{"compound": "baddeleyite-type hafnium dioxide", "system": "H_O, threefold O site, charge -1, H relaxed off the site, no free-carrier scattering, 1e20 defects/cm³", "method": "PBEsol (partly with r2SCAN force constants) + T-matrix and Boltzmann transport", "remark": "the same calculation in r2SCAN missed its lab check on dopants that give free carriers; the defect's scattering is probably a little low; the change in the bonds probably reaches beyond the atoms calculated; the host's anharmonic force constants fit less well than usual; rough, as an atom is too loosely held to be harmonic", "mode-averaged phonon-defect scattering rate at ν = 1.5 THz [ns⁻¹]": 9.4, "mode-averaged phonon-defect scattering rate at ν = 2 THz [ns⁻¹]": 54, "mode-averaged phonon-defect scattering rate at ν = 3 THz [ns⁻¹]": 75, "mode-averaged phonon-defect scattering rate at ν = 4 THz [ns⁻¹]": 70, "mode-averaged phonon-defect scattering rate at ν = 6 THz [ns⁻¹]": 73, "mode-averaged phonon-defect scattering rate at ν = 8 THz [ns⁻¹]": 84}
{"compound": "zinc monoxide (ZnO)", "system": "Si_Zn, charge +2, no free-carrier scattering, 1e20 defects/cm³", "method": "r2SCAN + T-matrix and Boltzmann transport", "remark": "this method missed its lab check on dopants that give free carriers; the defect's scattering is probably a little low; the longest shear waves are probably too slow", "mode-averaged phonon-defect scattering rate at ν = 0.5 THz [ns⁻¹]": 0.025, "mode-averaged phonon-defect scattering rate at ν = 1 THz [ns⁻¹]": 0.39}
{"compound": "β-trisilicon tetranitride", "system": "Zr_Si, neutral, 1e20 defects/cm³", "method": "HSE06 (partly with r2SCAN force constants) + T-matrix and Boltzmann transport", "remark": "the same calculation in r2SCAN missed its lab check; this method makes the pure crystal's conductivity far too high", "mode-averaged phonon-defect scattering rate at ν = 2 THz [ns⁻¹]": 3.6, "mode-averaged phonon-defect scattering rate at ν = 3 THz [ns⁻¹]": 87, "mode-averaged phonon-defect scattering rate at ν = 4 THz [ns⁻¹]": 360, "mode-averaged phonon-defect scattering rate at ν = 6 THz [ns⁻¹]": 150, "mode-averaged phonon-defect scattering rate at ν = 8 THz [ns⁻¹]": 160, "mode-averaged phonon-defect scattering rate at ν = 12 THz [ns⁻¹]": 130}
{"compound": "3C-carborundum", "system": "Pt_C, charge +1, 1 unpaired electron, no free-carrier scattering, 1e20 defects/cm³", "method": "r2SCAN + T-matrix and Boltzmann transport", "remark": "this method missed its lab check on dopants that give free carriers; the defect's scattering is probably a little low; leaves out scattering by the defect's spin or reorientation", "mode-averaged phonon-defect scattering rate at ν = 2 THz [ns⁻¹]": 12, "mode-averaged phonon-defect scattering rate at ν = 3 THz [ns⁻¹]": 770, "mode-averaged phonon-defect scattering rate at ν = 4 THz [ns⁻¹]": 87, "mode-averaged phonon-defect scattering rate at ν = 6 THz [ns⁻¹]": 49, "mode-averaged phonon-defect scattering rate at ν = 8 THz [ns⁻¹]": 100, "mode-averaged phonon-defect scattering rate at ν = 12 THz [ns⁻¹]": 120}
{"compound": "germanium (Ge)", "system": "Br_Ge, charge +1, no free-carrier scattering, 1e20 defects/cm³", "method": "r2SCAN + T-matrix and Boltzmann transport", "remark": "this method missed its lab check on dopants that give free carriers; rough, as its electronic state depends on the k-points; rough, as an atom is too loosely held to be harmonic", "mode-averaged phonon-defect scattering rate at ν = 0.5 THz [ns⁻¹]": 0.17, "mode-averaged phonon-defect scattering rate at ν = 1 THz [ns⁻¹]": 4.4, "mode-averaged phonon-defect scattering rate at ν = 1.5 THz [ns⁻¹]": 110, "mode-averaged phonon-defect scattering rate at ν = 2 THz [ns⁻¹]": 97, "mode-averaged phonon-defect scattering rate at ν = 3 THz [ns⁻¹]": 90, "mode-averaged phonon-defect scattering rate at ν = 4 THz [ns⁻¹]": 76}
{"compound": "aluminium antimonide (AlSb)", "system": "P_Al, neutral, 1e20 defects/cm³", "method": "PBEsol (partly with r2SCAN force constants) + T-matrix and Boltzmann transport", "remark": "the same calculation in r2SCAN missed its lab check; from a small supercell, whose images affect the defect strongly", "mode-averaged phonon-defect scattering rate at ν = 0.5 THz [ns⁻¹]": 0.76, "mode-averaged phonon-defect scattering rate at ν = 1 THz [ns⁻¹]": 39, "mode-averaged phonon-defect scattering rate at ν = 1.5 THz [ns⁻¹]": 120, "mode-averaged phonon-defect scattering rate at ν = 2 THz [ns⁻¹]": 49, "mode-averaged phonon-defect scattering rate at ν = 3 THz [ns⁻¹]": 18}
{"compound": "β-gallia", "space_group": "C2/m, monoclinic", "system": "Pt_Ga, octahedral Ga site, charge +1, no free-carrier scattering, 1e20 defects/cm³", "method": "PBEsol (partly with r2SCAN force constants) + T-matrix and Boltzmann transport", "remark": "the same calculation in r2SCAN missed its lab check on dopants that give free carriers; the defect's scattering is probably a little low; the longest shear waves are probably too slow", "mode-averaged phonon-defect scattering rate at ν = 1 THz [ns⁻¹]": 0.48}
{"compound": "wurtzite BeO", "space_group": "P63mc", "system": "H on O's site, charge +1, no free-carrier scattering, 1e20 defects/cm³", "method": "HSE06 (partly with r2SCAN force constants) + T-matrix and Boltzmann transport", "remark": "the same calculation in r2SCAN missed its lab check on dopants that give free carriers; the defect's scattering is probably a little low", "mode-averaged phonon-defect scattering rate at ν = 3 THz [ns⁻¹]": 0.70, "mode-averaged phonon-defect scattering rate at ν = 4 THz [ns⁻¹]": 2.7, "mode-averaged phonon-defect scattering rate at ν = 6 THz [ns⁻¹]": 93, "mode-averaged phonon-defect scattering rate at ν = 8 THz [ns⁻¹]": 74, "mode-averaged phonon-defect scattering rate at ν = 12 THz [ns⁻¹]": 90, "mode-averaged phonon-defect scattering rate at ν = 16 THz [ns⁻¹]": 100}
{"compound": "α-aluminium oxide", "system": "C_O, charge -2, no free-carrier scattering, 1e20 defects/cm³", "method": "PBEsol (partly with r2SCAN force constants) + T-matrix and Boltzmann transport", "remark": "the same calculation in r2SCAN missed its lab check on dopants that give free carriers; the defect's scattering is probably a little low; the change in the bonds probably reaches beyond the atoms calculated", "mode-averaged phonon-defect scattering rate at ν = 2 THz [ns⁻¹]": 0.46, "mode-averaged phonon-defect scattering rate at ν = 3 THz [ns⁻¹]": 2.4, "mode-averaged phonon-defect scattering rate at ν = 4 THz [ns⁻¹]": 8.3, "mode-averaged phonon-defect scattering rate at ν = 6 THz [ns⁻¹]": 120, "mode-averaged phonon-defect scattering rate at ν = 8 THz [ns⁻¹]": 140, "mode-averaged phonon-defect scattering rate at ν = 12 THz [ns⁻¹]": 170}
{"compound": "magnesium monoxide (MgO)", "system": "Bi_Mg, charge +1, no free-carrier scattering, 1e20 defects/cm³", "method": "PBEsol (partly with r2SCAN force constants) + T-matrix and Boltzmann transport", "remark": "the same calculation in r2SCAN missed its lab check on dopants that give free carriers; the defect's scattering is probably a little low", "mode-averaged phonon-defect scattering rate at ν = 2 THz [ns⁻¹]": 12, "mode-averaged phonon-defect scattering rate at ν = 3 THz [ns⁻¹]": 480, "mode-averaged phonon-defect scattering rate at ν = 4 THz [ns⁻¹]": 180, "mode-averaged phonon-defect scattering rate at ν = 6 THz [ns⁻¹]": 92, "mode-averaged phonon-defect scattering rate at ν = 8 THz [ns⁻¹]": 150, "mode-averaged phonon-defect scattering rate at ν = 12 THz [ns⁻¹]": 230}
{"compound": "gallium mononitride (GaN)", "system": "vacancy on N's site, charge +3, no free-carrier scattering, 1e20 defects/cm³", "method": "PBEsol (partly with r2SCAN force constants) + T-matrix and Boltzmann transport", "remark": "the same calculation in r2SCAN missed its lab check on dopants that give free carriers; the defect's scattering is probably a little low; a lower structure may have been missed; this charge state may not be the stable one", "mode-averaged phonon-defect scattering rate at ν = 1 THz [ns⁻¹]": 0.28, "mode-averaged phonon-defect scattering rate at ν = 1.5 THz [ns⁻¹]": 1.5, "mode-averaged phonon-defect scattering rate at ν = 2 THz [ns⁻¹]": 5.7, "mode-averaged phonon-defect scattering rate at ν = 3 THz [ns⁻¹]": 78, "mode-averaged phonon-defect scattering rate at ν = 4 THz [ns⁻¹]": 120, "mode-averaged phonon-defect scattering rate at ν = 6 THz [ns⁻¹]": 74}
{"compound": "carbon (C)", "space_group": "Fd-3m, cubic", "system": "Cl_i, charge -1, no free-carrier scattering, 1e20 defects/cm³", "method": "PBEsol (partly with r2SCAN force constants) + T-matrix and Boltzmann transport", "remark": "the same calculation in r2SCAN missed its lab check on dopants that give free carriers; from a small supercell, whose images affect the defect strongly", "mode-averaged phonon-defect scattering rate at ν = 4 THz [ns⁻¹]": 0.75, "mode-averaged phonon-defect scattering rate at ν = 6 THz [ns⁻¹]": 11, "mode-averaged phonon-defect scattering rate at ν = 8 THz [ns⁻¹]": 87, "mode-averaged phonon-defect scattering rate at ν = 12 THz [ns⁻¹]": 130, "mode-averaged phonon-defect scattering rate at ν = 16 THz [ns⁻¹]": 150, "mode-averaged phonon-defect scattering rate at ν = 24 THz [ns⁻¹]": 150}
{"compound": "aluminium nitride (AlN)", "system": "Mo_Al, charge +3, no free-carrier scattering, 1e20 defects/cm³", "method": "r2SCAN + T-matrix and Boltzmann transport", "remark": "this method missed its lab check on dopants that give free carriers; the defect's scattering is probably a little low", "mode-averaged phonon-defect scattering rate at ν = 2 THz [ns⁻¹]": 1.5, "mode-averaged phonon-defect scattering rate at ν = 3 THz [ns⁻¹]": 11, "mode-averaged phonon-defect scattering rate at ν = 4 THz [ns⁻¹]": 76, "mode-averaged phonon-defect scattering rate at ν = 6 THz [ns⁻¹]": 200, "mode-averaged phonon-defect scattering rate at ν = 8 THz [ns⁻¹]": 150, "mode-averaged phonon-defect scattering rate at ν = 12 THz [ns⁻¹]": 200}
{"compound": "zinc-blende indium arsenide", "system": "Er-on-In substitution, neutral charge state, defect density 1×10²⁰ cm⁻³", "method": "r2SCAN + T-matrix and Boltzmann transport", "remark": "this method missed its lab check; the host's gap nearly or wholly closes in this functional", "mode-averaged phonon-defect scattering rate at ν = 0.5 THz [ns⁻¹]": 0.21, "mode-averaged phonon-defect scattering rate at ν = 1 THz [ns⁻¹]": 9.5, "mode-averaged phonon-defect scattering rate at ν = 1.5 THz [ns⁻¹]": 54, "mode-averaged phonon-defect scattering rate at ν = 2 THz [ns⁻¹]": 22}
{"compound": "rutile germanium oxide", "system": "Hf_Ge, neutral, 1e20 defects/cm³", "method": "r2SCAN + T-matrix and Boltzmann transport", "remark": "this method missed its lab check", "mode-averaged phonon-defect scattering rate at ν = 1.5 THz [ns⁻¹]": 2.1, "mode-averaged phonon-defect scattering rate at ν = 2 THz [ns⁻¹]": 180, "mode-averaged phonon-defect scattering rate at ν = 3 THz [ns⁻¹]": 32, "mode-averaged phonon-defect scattering rate at ν = 4 THz [ns⁻¹]": 130, "mode-averaged phonon-defect scattering rate at ν = 6 THz [ns⁻¹]": 67, "mode-averaged phonon-defect scattering rate at ν = 8 THz [ns⁻¹]": 70}
{"compound": "zincblende Ge0.5Si0.5", "space_group": "F-43m, cubic", "system": "Au_Si, ordered model, charge -1, no free-carrier scattering, 1e20 defects/cm³", "method": "HSE06 (partly with r2SCAN force constants) + T-matrix and Boltzmann transport", "remark": "the same calculation in r2SCAN missed its lab check on dopants that give free carriers; rough, as its electronic state depends on the k-points; the real, disordered material conducts heat much less well; the force constants are rough", "mode-averaged phonon-defect scattering rate at ν = 0.5 THz [ns⁻¹]": 0.20, "mode-averaged phonon-defect scattering rate at ν = 1 THz [ns⁻¹]": 6.3, "mode-averaged phonon-defect scattering rate at ν = 1.5 THz [ns⁻¹]": 360, "mode-averaged phonon-defect scattering rate at ν = 2 THz [ns⁻¹]": 200, "mode-averaged phonon-defect scattering rate at ν = 3 THz [ns⁻¹]": 110, "mode-averaged phonon-defect scattering rate at ν = 4 THz [ns⁻¹]": 95}
{"compound": "gallium monoarsenide (GaAs)", "system": "Ca_Ga, charge -1, no free-carrier scattering, 1e20 defects/cm³", "method": "HSE06 (partly with r2SCAN force constants) + T-matrix and Boltzmann transport", "remark": "the same calculation in r2SCAN missed its lab check on dopants that give free carriers; the defect's scattering is probably a little low; from a small supercell, whose images affect the defect strongly", "mode-averaged phonon-defect scattering rate at ν = 0.5 THz [ns⁻¹]": 0.18, "mode-averaged phonon-defect scattering rate at ν = 1 THz [ns⁻¹]": 5.7, "mode-averaged phonon-defect scattering rate at ν = 1.5 THz [ns⁻¹]": 210, "mode-averaged phonon-defect scattering rate at ν = 2 THz [ns⁻¹]": 98, "mode-averaged phonon-defect scattering rate at ν = 3 THz [ns⁻¹]": 56, "mode-averaged phonon-defect scattering rate at ν = 4 THz [ns⁻¹]": 5.1}
{"compound": "zinc-blende GaSb", "space_group": "F-43m", "system": "C on Sb's site, charge -1, no free-carrier scattering, 1e20 defects/cm³", "method": "HSE06 (partly with r2SCAN force constants) + T-matrix and Boltzmann transport", "remark": "the same calculation in r2SCAN missed its lab check on dopants that give free carriers; the defect's scattering is probably a little low", "mode-averaged phonon-defect scattering rate at ν = 0.5 THz [ns⁻¹]": 0.050, "mode-averaged phonon-defect scattering rate at ν = 1 THz [ns⁻¹]": 1.0, "mode-averaged phonon-defect scattering rate at ν = 1.5 THz [ns⁻¹]": 15, "mode-averaged phonon-defect scattering rate at ν = 2 THz [ns⁻¹]": 78, "mode-averaged phonon-defect scattering rate at ν = 3 THz [ns⁻¹]": 190}
{"compound": "elemental silicon (Si)", "system": "Se_Si, charge +1, 1 unpaired electron, no free-carrier scattering, 1e20 defects/cm³", "method": "r2SCAN + T-matrix and Boltzmann transport", "remark": "this method missed its lab check on dopants that give free carriers; leaves out scattering by the defect's spin or reorientation", "mode-averaged phonon-defect scattering rate at ν = 1 THz [ns⁻¹]": 0.33, "mode-averaged phonon-defect scattering rate at ν = 1.5 THz [ns⁻¹]": 2.0, "mode-averaged phonon-defect scattering rate at ν = 2 THz [ns⁻¹]": 9.0, "mode-averaged phonon-defect scattering rate at ν = 3 THz [ns⁻¹]": 250, "mode-averaged phonon-defect scattering rate at ν = 4 THz [ns⁻¹]": 160, "mode-averaged phonon-defect scattering rate at ν = 6 THz [ns⁻¹]": 150}
{"compound": "IGZO (ZnInGaO4)", "space_group": "R3m, rhombohedral", "system": "Nb_In, ordered model, charge +2, no free-carrier scattering, 1e20 defects/cm³", "method": "r2SCAN + T-matrix and Boltzmann transport", "remark": "this method missed its lab check on dopants that give free carriers; the defect's scattering is probably a little low; the change in the bonds probably reaches beyond the atoms calculated; the real, disordered material conducts heat much less well", "mode-averaged phonon-defect scattering rate at ν = 0.5 THz [ns⁻¹]": 0.024, "mode-averaged phonon-defect scattering rate at ν = 1 THz [ns⁻¹]": 0.31, "mode-averaged phonon-defect scattering rate at ν = 1.5 THz [ns⁻¹]": 2.1, "mode-averaged phonon-defect scattering rate at ν = 2 THz [ns⁻¹]": 52, "mode-averaged phonon-defect scattering rate at ν = 3 THz [ns⁻¹]": 60, "mode-averaged phonon-defect scattering rate at ν = 4 THz [ns⁻¹]": 74}
{"compound": "gallium monophosphide (GaP)", "system": "Mo_Ga, charge -1, no free-carrier scattering, 1e20 defects/cm³", "method": "PBEsol (partly with r2SCAN force constants) + T-matrix and Boltzmann transport", "remark": "the same calculation in r2SCAN missed its lab check on dopants that give free carriers; the defect's scattering is probably a little low; from a small supercell, whose images affect the defect strongly", "mode-averaged phonon-defect scattering rate at ν = 0.5 THz [ns⁻¹]": 0.0039, "mode-averaged phonon-defect scattering rate at ν = 1 THz [ns⁻¹]": 0.060, "mode-averaged phonon-defect scattering rate at ν = 1.5 THz [ns⁻¹]": 0.41, "mode-averaged phonon-defect scattering rate at ν = 2 THz [ns⁻¹]": 4.3, "mode-averaged phonon-defect scattering rate at ν = 3 THz [ns⁻¹]": 38}
{"compound": "B3 aluminum monophosphide", "system": "vacancy on P's site, charge +3, no free-carrier scattering, 1e20 defects/cm³", "method": "PBEsol (partly with r2SCAN force constants) + T-matrix and Boltzmann transport", "remark": "the same calculation in r2SCAN missed its lab check on dopants that give free carriers; the defect's scattering is probably a little low; a lower structure may have been missed; this charge state may not be the stable one", "mode-averaged phonon-defect scattering rate at ν = 1 THz [ns⁻¹]": 1.1, "mode-averaged phonon-defect scattering rate at ν = 1.5 THz [ns⁻¹]": 6.5, "mode-averaged phonon-defect scattering rate at ν = 2 THz [ns⁻¹]": 26, "mode-averaged phonon-defect scattering rate at ν = 3 THz [ns⁻¹]": 200, "mode-averaged phonon-defect scattering rate at ν = 4 THz [ns⁻¹]": 170, "mode-averaged phonon-defect scattering rate at ν = 6 THz [ns⁻¹]": 140}
{"compound": "c-indium sesquioxide", "system": "Hf_In, C2-symmetric In site, charge +1, no free-carrier scattering, 1e20 defects/cm³", "method": "HSE06 (partly with r2SCAN force constants) + T-matrix and Boltzmann transport", "remark": "the same calculation in r2SCAN missed its lab check on dopants that give free carriers; the defect's scattering is probably a little low", "mode-averaged phonon-defect scattering rate at ν = 0.5 THz [ns⁻¹]": 0.0064, "mode-averaged phonon-defect scattering rate at ν = 1 THz [ns⁻¹]": 0.11, "mode-averaged phonon-defect scattering rate at ν = 1.5 THz [ns⁻¹]": 0.63, "mode-averaged phonon-defect scattering rate at ν = 2 THz [ns⁻¹]": 2.5, "mode-averaged phonon-defect scattering rate at ν = 3 THz [ns⁻¹]": 17, "mode-averaged phonon-defect scattering rate at ν = 4 THz [ns⁻¹]": 26}
{"compound": "indium monophosphide (InP)", "system": "vacancy on P's site, charge +3, no free-carrier scattering, 1e20 defects/cm³", "method": "HSE06 (partly with r2SCAN force constants) + T-matrix and Boltzmann transport", "remark": "the same calculation in r2SCAN missed its lab check on dopants that give free carriers; the defect's scattering is probably a little low; a lower structure may have been missed; this charge state may not be the stable one", "mode-averaged phonon-defect scattering rate at ν = 0.5 THz [ns⁻¹]": 0.37, "mode-averaged phonon-defect scattering rate at ν = 1 THz [ns⁻¹]": 9.5, "mode-averaged phonon-defect scattering rate at ν = 1.5 THz [ns⁻¹]": 86, "mode-averaged phonon-defect scattering rate at ν = 2 THz [ns⁻¹]": 110, "mode-averaged phonon-defect scattering rate at ν = 3 THz [ns⁻¹]": 93}
{"compound": "boron nitride (BN)", "space_group": "F-43m, cubic", "system": "Na_i, charge +1, no free-carrier scattering, 1e20 defects/cm³", "method": "HSE06 (partly with r2SCAN force constants) + T-matrix and Boltzmann transport", "remark": "the same calculation in r2SCAN missed its lab check on dopants that give free carriers; the defect's scattering is probably a little low", "mode-averaged phonon-defect scattering rate at ν = 3 THz [ns⁻¹]": 0.62, "mode-averaged phonon-defect scattering rate at ν = 4 THz [ns⁻¹]": 2.2, "mode-averaged phonon-defect scattering rate at ν = 6 THz [ns⁻¹]": 16, "mode-averaged phonon-defect scattering rate at ν = 8 THz [ns⁻¹]": 89, "mode-averaged phonon-defect scattering rate at ν = 12 THz [ns⁻¹]": 270, "mode-averaged phonon-defect scattering rate at ν = 16 THz [ns⁻¹]": 210}
{"compound": "rutile tin(IV) oxide", "system": "As_Sn, charge +1, no free-carrier scattering, 1e20 defects/cm³", "method": "PBEsol (partly with r2SCAN force constants) + T-matrix and Boltzmann transport", "remark": "the same calculation in r2SCAN missed its lab check on dopants that give free carriers; the defect's scattering is probably a little low", "mode-averaged phonon-defect scattering rate at ν = 1.5 THz [ns⁻¹]": 0.45, "mode-averaged phonon-defect scattering rate at ν = 2 THz [ns⁻¹]": 1.7, "mode-averaged phonon-defect scattering rate at ν = 3 THz [ns⁻¹]": 25, "mode-averaged phonon-defect scattering rate at ν = 4 THz [ns⁻¹]": 36, "mode-averaged phonon-defect scattering rate at ν = 6 THz [ns⁻¹]": 55, "mode-averaged phonon-defect scattering rate at ν = 8 THz [ns⁻¹]": 110}
{"compound": "zinc-blende AlAs", "space_group": "F-43m", "system": "B on As's site, charge -2, no free-carrier scattering, 1e20 defects/cm³", "method": "PBEsol (partly with r2SCAN force constants) + T-matrix and Boltzmann transport", "remark": "the same calculation in r2SCAN missed its lab check on dopants that give free carriers; the defect's scattering is probably a little low", "mode-averaged phonon-defect scattering rate at ν = 0.5 THz [ns⁻¹]": 0.020, "mode-averaged phonon-defect scattering rate at ν = 1 THz [ns⁻¹]": 0.35, "mode-averaged phonon-defect scattering rate at ν = 1.5 THz [ns⁻¹]": 1.8, "mode-averaged phonon-defect scattering rate at ν = 2 THz [ns⁻¹]": 7.9, "mode-averaged phonon-defect scattering rate at ν = 3 THz [ns⁻¹]": 70, "mode-averaged phonon-defect scattering rate at ν = 4 THz [ns⁻¹]": 110}